First-principles data

We ran DFT (r2SCAN) on Al1 Ga1 Mg6 Pd2 in Pmm2 and found that its mean bond length at the Al site for 10-fold coordination is 2.868 angstrom.